| Compound | Space group | System | Theory | Remark | Result |
|---|---|---|---|---|---|
| gaseous bis(1-dimethylamino-2-methyl-2-propoxo)germanium (Ge(dmamp)2) | - | C atom (bonded to O and 3 C; C-O 1.41 Å, C-C 1.53 to 1.56 Å), isolated molecule | RPBE ΔSCF on r²SCAN+rVV10 geometries | - | C 1s CEBE (vs. vacuum, calibrated to one measured line) 291.17 eV; C 1s binding energy shift relative to C bonded to 4 H in gas-phase CH4 0.33 eV |
| elemental silver | Fm-3m, #225 | adsorbed Cl* on the (111) facet, unreconstructed, with the A step (close-packed, with a square microfacet), on the vicinal (557) surface with terraces 14.1 Å wide, one Cl per 8.6 Å of step, with Cl in the terrace's middle, in an hcp hollow, bonded to 3 Ag of the terrace | r²SCAN+rVV10 on rescaled PBEsol geometries | not checked against measurements | E − E(most stable terrace site) 0.03 eV |
| HF2⁻ attack on cluster-modeled low-k organosilicate (Si(CH3)(OH)2-OH) in water with Si-O bond rupture | - | 3 further explicit waters, etchant at 1 mol/L, associative path | r²SCAN-D4/SMD//B3LYP-D4 | this method missed its lab check | Gibbs energy ΔG of the Si–O bond-breaking transition state TS3 at 25 °C referenced to infinitely separated reactants 35.7 kJ/mol; Gibbs energy ΔG of the post-reactive complex relative to the reactants at infinite separation (25 °C) -4.6 kJ/mol |
| Al(Me-amd)Cl2(ads) → AlCl2(ads) + Me-amd(ads) on RhAl(110) (Al/Rh-terminated) | - | Me-amd: N,N'-dimethylacetamidinate | rev-vdW-DF2 | - | Al-N bond length in the transition state (breaking bond) 2.88 Å; modulus of the imaginary harmonic frequency of the transition structure on a rigid slab 75 cm^-1; total net Bader charge of the adsorbed species in the TS geometry -0.20 e; ZPE correction to Ea,fwd -0.02 eV |
| Mo3Si | Pm-3n | H trapped at a vacancy of Mo, H next to 3 Mo and 1 Si | PBEsol on rescaled r²SCAN geometries | not checked against measurements | binding energy of interstitial hydrogen to the vacancy excluding ZPE (positive for attraction) 1.05 eV; zero-point-corrected vacancy binding energy E_bind of interstitial H (ZPE from r2SCAN, positive when binding is favorable) 1.11 eV |
| CoSi(100) slab with one Ta atom substituted at the Si site 0.6 Å below its Co/Si-terminated surface | - | - | r²SCAN+rVV10 on rescaled rev-vdW-DF2 geometries | the same calculation in rev-vdW-DF2 missed its lab check on pure metals; the slab may have a lower magnetic state; the clean slab may be magnetic | E_sub (Ta replacing Si, solid Ta and Si as references) 0.93 eV |
| monoclinic hafnia | P2_1/c, #14 | Ba–H complex (Ba_Hf–H_i), charge -3, C1 symmetry, local vibrational mode: the 3rd highest of 3 | r2SCAN | may depend on the cell's size and k-points | harmonic frequency 972 cm^-1; harmonic vibrational frequency with ¹⁸O substituted for ¹⁶O at an O site 2.28 Å from the defect H atom 968 cm^-1 |
| stepped Ta(110) surface with a single Ru adatom at a close-packed step | - | - | transition-state theory on RPBE with PBEsol's prefactor | the same calculation in r2SCAN+rVV10 missed its lab check on barriers | adatom jump rate per path on the terrace at 25 °C 83 s⁻¹; adatom jump rate per path on the terrace at 100 °C 9600 s⁻¹; adatom jump rate per path on the terrace at 250 °C 2.2e+06 s⁻¹; adatom jump rate per path on the terrace at 400 °C 4.4e+07 s⁻¹ |
| NiO(100) at zero adsorbate coverage | - | etch step *Ni + *OH + HBr(g) → *Ni-Br + H2O(g) (HBr turning OH into H2O; once the site has reacted with 1 HBr), 1.38 nm² cell | r²SCAN+rVV10 | no Hubbard U | ZPE(TS) − ZPE(adsorbed state) -0.06 eV; ZPE correction to the transition-state energy (vs. separated reactants) -0.03 eV; ZPE correction to the adsorption energy before reaction 0.03 eV; change in zero-point energy from the separated reactants to the separated products 0.07 eV |
| the aqueous equilibrium [Bi(H2O)8]³⁺ + NH3 ⇌ [Bi(NH3)(H2O)7]³⁺ + H2O | - | - | r²SCAN-D4/SMD//B3LYP-D4 with no outer waters | the same calculation in ωB97M-V/SMD missed its lab check; the method's mean absolute error on like measurements is 8.8 log units | log₁₀ K_bind (25 °C) 4.8 |
| CaCu5-type SrCu5 | P6/mmm, #191 | - | RPBE + Boltzmann transport | the same calculation in r2SCAN missed its lab check | ρph along the a axis at 295 K 13.1 μΩ·cm; c-axis phonon-limited resistivity at 295 K 5.87 μΩ·cm; direction-averaged phonon-limited resistivity at 295 K 9.29 μΩ·cm |
| gold | Fm-3m, #225 | shear displacement of 1/6[11-2] across the (111) slip plane, under 2% compressive biaxial strain in the plane | r2SCAN | - | magnitude of the slip displacement vector 1.650 Å |
| SiGe (F-43m) at a substitutional Sb doping level of 7.3×10²⁰ cm⁻³ (Si-site dopant fraction x = 3.12%) | - | ordered alloy, periodic array of neutral dopants, at the undoped r2SCAN lattice, no spin-orbit coupling | r2SCAN | the same calculation in HSE06 missed its lab check | calculated change in the gap between the host-like VBM and CBM on doping -0.015 eV |
| CCHCHCHC(C)CC on the (321) surface of molybdenum | - | - | rev-vdW-DF2 | - | net Bader charge of the adsorbate -3.48 e; ΔΦ_ads at an area of 1.11 nm² per adsorbate -0.15 eV; highest adsorbate normal-mode frequency (harmonic approximation) 3034 cm^-1 |
| (40-41) twin plane in WC-type WC | - | - | PBEsol | not checked against measurements; a lower structure may exist | γGB 3.291 J m-2 |
| amorphous Al2O3 surface with an OH density of 7.2 nm⁻² | - | reaction [C2H5S]* + MoCl5 → Cl* + [C2H5S]MoCl4 at a full inhibitor layer of ethanethiol (bound by EtSH + OH* → C2H5S* + H2O; 4.5 per nm²), 1.11 nm² cell, gas at 10 Pa | transition-state theory on optB88-vdW//r²SCAN+rVV10 | not checked against measurements; from a constrained structure, not a true saddle; one patch of a glass that a learned potential made; the slab has a lower form; with estimated vibrations | Arrhenius Ea of the reaction from the adsorbed state at 400 °C 0.39 eV; log10(k/s⁻¹) from the adsorbed state at 400 °C 10.3; log10(k_−1/s⁻¹) for the reverse step at 400 °C 10.7; log10 of the reaction probability at 400 °C -0.5 |
| hydrogen interstitial near the interface between monoclinic ZrO2(001) and amorphous SiO2 | - | 0.9 Å into the amorphous SiO2 from interface 1, bonded to 1 O at charge +1, bonded to 1 Si at charge -1 | r2SCAN | one site in one model; a metastable level in HSE06; includes a wider rearrangement of the stack; the H stays a proton, with its electrons on the stack's own atoms; the same calculation in HSE06 missed its lab check | CTL (0/-1) relative to the m-ZrO2 VBM 2.37 eV |
| polar orthorhombic (Pca21) HfO2 with Al on 12.5% of the cation sites, Si on 6.25% of the cation sites and compensating vacancies on 3.12% of the O sites | - | stress-free, one quasi-random Hf26Al4Si2O62 cell | r2SCAN | - | mean static k value at fixed strain 23.7; static relative permittivity εr along the long axis a at constant strain 18.4; static relative permittivity εr along the b axis at constant strain 25.0; low-frequency dielectric constant along [001], the polar axis, at constant strain 27.7 |
| bare CoSi2(111), ending in a Si-Co-Si trilayer | - | Si atom (in CH3Cl2Si; bonded to C and 2 Cl, and to Co of the surface) of reacted SiMeCl3 (split into CH3Cl2Si (on Co and Si) and Cl (on Co and Si)), coverage 0.91 per nm² | r²SCAN ΔSCF on r²SCAN+rVV10 geometries | not checked against measurements; other products may be lower | core-level Si 2p3/2 binding-energy shift (relative to Si bonded to C and 3 Cl in gaseous SiMeCl3, after adding the adsorbate-free surface's work function) -2.83 eV; initial-state part of the Si 2p3/2 shift (relative to Si bonded to C and 3 Cl in gaseous SiMeCl3, after adding the adsorbate-free surface's work function) -0.12 eV; final-state (screening) part of the Si 2p3/2 shift (relative to Si bonded to C and 3 Cl in gaseous SiMeCl3, after adding the adsorbate-free surface's work function) -2.71 eV |
| diamond cubic Si | Fd-3m | interstitial vanadium (V, which isn't a vacancy), net spin 3 μB at charge +2 and 4 μB at charge +1 | HISS | this level is far from its measurements; such values missed their lab check | lattice relaxation energy in charge state +2, starting from the relaxed structure of charge state +1 0.02 eV; HR factor, q = +2, starting at the q = +1 geometry 0.54; effective phonon energy ħΩ in charge state +2, along the +2/+1 configuration coordinate 32 meV; lattice relaxation energy in charge state +1, starting from the relaxed structure of charge state +2 0.02 eV; HR factor, q = +1, starting at the q = +2 geometry 0.54; effective phonon energy ħΩ in charge state +1, along the +2/+1 configuration coordinate 32 meV |
| amorphous SiO2 dried to 1.4 free OH per nm², with strained Si atoms exposed | - | reaction aniline → NHPh* + H* (by N-H scission, opening one of the surface's Si-O bonds), 1.45 nm² cell | ωB97M-V//r²SCAN+rVV10 with a CCSD(T) cluster correction | r2SCAN+rVV10 missed its lab check on barriers; one patch of a glass that a learned potential made; the slab has a lower form | apparent barrier (transition state vs. separated reactants) -1.11 eV |
| wurtzite GaN alloyed with Lu at 16.7% of the cation sites | - | (0001) film at +1% biaxial strain, one quasi-random Ga40Lu8N48 cell, single domain | r²SCAN+rVV10 | not checked against measurements | C11 291 GPa; C12 126 GPa; C13 111 GPa; C33 277 GPa; C44 84 GPa |
| the aqueous cleavage of the Si-H bond of Si(OSiH3)3-H (a cluster model of silicon's native oxide) by HF2⁻ | - | 3 further explicit waters, etchant at 1 mol/L, associative path | ωB97M-V/SMD//B3LYP-D4 | this method missed its lab check | activation free energy at 25 °C (largest rise from the reactants or any earlier minimum) 78.2 kJ/mol; log10 of the Eyring rate constant per bond (s⁻¹) at 25 °C and 1 M etchant -0.9; common logarithm of the per-bond second-order rate constant k2 in L mol⁻¹ s⁻¹ (Eyring theory, 25 °C, infinite dilution) -0.9 |
| gaseous CuH | - | name: copper monohydride | CCSD(T)//ωB97X-D3(BJ) | not checked against measurements | VIE 9.49 eV; adiabatic ionization energy 9.48 eV; vertical electron affinity 0.40 eV; EA_ad 0.40 eV; negative-ion vertical detachment energy 0.46 eV |